Computed values

formula & space group & system & theory & result \\
\hline
InPN2O & #8 & - & GGA-PBEsol & ρ_calc 4.763 g/cm³; average nearest-neighbor distance 1.719 Å; lattice constant a 5.434 Å; lattice parameter b 8.957 Å; unit-cell edge length c 5.440 Å; interaxial angle β in the conventional cell 91.87 degrees \\
B2 WMo & #221 & (110) face, 4.5 Å film & GGA-PBE & DOS within ~0.2 eV of EF 0.870 states/eV per atom \\